When MoO2(acac)2 adsorbed on Mo(321) precovered with 5.4 CO per nm² (1.67 nm² cell, acac: acetylacetonate) is calculated with rev-vdW-DF2 (remark: this method missed its lab check on clean surfaces; an adsorbed state may be short-lived), the change in adsorption energy from the clean surface (positive if weaker) is 2.22 eV.
We ran RPBE//rev-vdW-DF2 on CH3OH on Cp-precovered Ir(111) (1.9 Cp/nm²) (1.61 nm² of surface per periodic cell) (remark: the same calculation in rev-vdW-DF2 missed its lab check on clean surfaces; the layer has a lower arrangement that the search missed; the clean surface's cell may differ in width; it binds differently on the clean surface) and found that its change in adsorption energy from the clean surface (positive if weaker) is 0.02 eV.